Crystal, Space group, Case, Functional, Remark, Result
CH3OH* dissociation to CH3O* and H* on the PhEt-covered Mo(321) surface (1.2 PhEt/nm²), -, "1.67 nm² cell, PhEt: ethylbenzene", r2SCAN+rVV10//rev-vdW-DF2, the same calculation in rev-vdW-DF2 missed its lab check on clean surfaces' barriers; the clean surface's cell may differ in width, difference in gas-referenced transition-state energy between the covered and clean surfaces (covered − clean) 0.09 eV
wurtzite GaN, -, "Zn_Ga-Mg_Ga associate, charge -1, spin 1/2, about C1 symmetry, nucleus: Mg with 4 N at 2.01 to 2.10 Å, part of the defect, 2.1 Å from the atom with the most spin", PBEsol on HSE06 geometries, the isotropic part lacks core polarization, ²⁵Mg isotropic hyperfine coupling constant 1.75 MHz; anisotropic ²⁵Mg hyperfine coupling constant b (A∥ = a + 2b) -0.75 MHz
reaction Al(N(CH3)2)(EtCp)* → Al(N(CH3)2)* + (EtCp)* on Al-terminated NiAl(100), -, -, optB88-vdW//rev-vdW-DF2, "this method puts whole depositions too far uphill; an adsorbate's ring lies on the surface, and has nearly left its metal", reaction energy for separately adsorbed reactants and products -0.45 eV
low-cristobalite SiO2(101) with 4.9 single silanol groups per square nanometre, -, "reaction O-WF5* + H2 → O-WHF4* + HF (co-reactant's ligand exchange; following O-H* + WF6 → O-WF5* + HF; the grafted W is bonded to one O of the surface), lateral cell area of 1.63 nm²", HSE06-D3(BJ)//r2SCAN+rVV10, r2SCAN+rVV10 missed its lab check on barriers, "activation energy with respect to the adsorbed reactant 1.72 eV; transition-state energy relative to the separated reactants 1.63 eV; reverse barrier height with respect to the products in their adsorbed state 0.72 eV; max(Ej − Ei) over all states i and later states j of the reaction path, including the desorbed state 1.72 eV"
a free-standing (001) film of 8 cation layers cut from polar orthorhombic (Pca21) ZrO2, -, "polar axis c, with 2 H2O taken up on each face per 27 Å² cell, faces named by its polarization as cut", r2SCAN on r2SCAN+rVV10 geometries, "not checked against measurements; the film left that phase as it relaxed, and what it became depends on the search; sensitive to the arrangement of H", vacuum level offset ΔE_vac (positive polar face minus negative polar face) 0.00 eV
interstitial Cl in amorphous In-Ga-Zn oxide (In:Ga:Zn = 2:3:1), -, "mean over sites, Fermi level at the conduction band minimum, against ½Cl2", DD-PBE0, a learned potential made the glass; not checked against measurements, formation energy in charge state -1 -1.18 eV
clean AlN(10-10) surface, -, "reaction N2H4(g) → NH2* + NH2* (dissociative adsorption; NH2 goes to the Al atom and NH2 to the N atom) at two top atoms that face each other across a trough (bare Al and bare N), lateral cell size 1.23 nm²", transition-state theory on HSE06-D3(BJ)//r2SCAN+rVV10, r2SCAN+rVV10 missed its lab check on barriers, "log10 reaction rate (s⁻¹ per free site, from the gas, 1 Torr, 1100 °C) 2.0; log10 reaction rate (s⁻¹ per free site, from the gas, 1 Torr, 1350 °C) 2.2; log10 reaction rate (s⁻¹ per free site, from the gas, 1 Torr, 1600 °C) 2.4; lg(k/s⁻¹) for passage over the barrier from the adsorbed state at 1100 °C 4.6; lg(k/s⁻¹) for passage over the barrier from the adsorbed state at 1350 °C 6.3; lg(k/s⁻¹) for passage over the barrier from the adsorbed state at 1600 °C 7.5"
single CuInP2S6-type layer of CuInP2Se6, -, "ε_biaxial = -1%, optimized from a polar input structure, P along +z", PBEsol, not checked against measurements, "in-plane lattice constant 6.303 Å; thickness from atomic positions (z_max − z_min) 3.50 Å; out-of-plane 2D polarisation (positive upwards) 2.83 pC/m; out-of-plane electrostatic potential difference Δφ, vacuum above minus below 0.319 V; mean in-plane 2D stress, tensile-positive convention -0.92 N/m"
bare GaAs(110), -, "Ti atom (bonded to 4 N, and to As of the surface) of intact adsorbed Ti(NMe2)4, coverage 0.74 per nm²", PBEsol ΔSCF on r2SCAN+rVV10 geometries, "its lab check passed, but had no case like this; its calibration, in a metal, may not carry over; less sure, as electrons probably drifted into a level that the hole pulls down; less sure for a transition metal in a compound", BE(Ti 2p3/2) relative to E_vac of the surface prior to adsorption (single-line experimental calibration) 460.79 eV
"one S atom on free-standing monolayer h-BN with a 21.8° tilt boundary of pentagons and heptagons, with B-B bonds", -, "the relaxed defect's two sides differ, and one is called the upper, where it lands from below", HSE06-D3(BJ) on r2SCAN+rVV10 geometries, the gap may be that of the cell's other boundary, theoretical zone-center energy gap in a periodic sheet of 96 atoms 3.73 eV
cubic diamond (C), -, "Cu_i, neutral charge state with 1 unpaired electron", PBEsol, "rough, as its electronic state depends on the k-points", dNN(Cu–C) 1.67 Å; distance between Cu and its 2nd closest neighboring C atom 1.72 Å; interatomic distance r(Cu–C) to the 3rd closest C atom 1.75 Å; separation between copper and its 4th closest neighboring carbon atom 1.77 Å; separation between copper and its 5th closest neighboring carbon atom 1.81 Å; separation between copper and its 6th closest neighboring carbon atom 1.87 Å
reaction Ru(hfac)2(CO)2* → Ru(hfac)2(CO)* + CO* on Ru(0001) precovered with 13.2 Al per nm², -, "1.59 nm² cell, hfac: hexafluoroacetylacetonate", harmonic transition-state theory on rev-vdW-DF2, "this method missed its lab check on clean surfaces' barriers; the surface itself rearranges; the search may have missed a lower arrangement of the layer; may be too fast, as any rise to the separated fragments isn't counted", log10 of the probability of reaction per surface impingement from the gas at 300 °C 0.0
B substituting for Si at the Σ3 (112)[1-10] symmetric tilt grain boundary in diamond-cubic Si, -, "q = -1, 1 solute atom per 1.45 nm²", DD-PBE0, "not checked against measurements; no finite-size charge correction; its zero is rough, as the thin grains aren't like the bulk", min E_seg vs. substitutional solute in bulk Si (E_seg < 0: segregation favored) -0.26 eV
cubic Ir, #225, "(3 3 -1) face, non-reconstructed, misoriented from the (110) plane", r2SCAN+rVV10 on rescaled PBEsol geometries, not checked against measurements, vacuum work function 5.13 eV
single interstitial Ge atom in a-Zr2Al2O7, -, "charge state 0, averaged over the lowest-energy site in each cell", r2SCAN, this method missed its lab check; a learned potential made the glass, "d_min(Ge–X), X = any neighbouring atom 1.92 Å"
the aqueous cleavage of the Si-B bond of SiF3-BH3⁻ (a cluster model of boron-doped silicon) by F⁻, -, "3 further explicit waters, etchant at 1 mol/L, associative path", ωB97M-V/SMD//B3LYP-D4, this method missed its lab check; the change with temperature is unreliable; continuum solvation is poor at so high a charge, Δ‡G at 80 °C (greatest increase from the reactants or any preceding local minimum) 150.8 kJ/mol; log10(k_Eyring/s⁻¹) per bond at 80 °C with 1 mol/L etchant -9.4